According to HLE16, the (001) surface plane of cubic CsBH<sub>4</sub> in F-43m (14.4 Å thin film) has an EA of 0.98 eV.

At the r²SCAN level, the (100) surface of YbAg2Si2 in I4/mmm (4.1 Å film) shows a calculated band gap of 0.00 eV.